crystal & system & theory & remark & complex binding energy (energy released on pairing) for Fermi energy at the conduction band edge [eV] \\
\hline
beta-carborundum & vacancy–aluminum defect pair (V(Si)–Al(Si)) & DFT-HSE06 & Al_Si–v_Si can rearrange into a lower defect; v_Si can rearrange into a lower defect & -0.52 \\